Task: estimate the RPBE result for aluminum on the Si sublattice at the Σ11 (113)[1-10] symmetric tilt grain boundary in fluorite CoSi2 (1.07 solute atoms/nm²) (remark: not checked against measurements).
Answer: segregation energy at the most favourable site relative to the corresponding bulk CoSi2 site, negative if bound -0.55 eV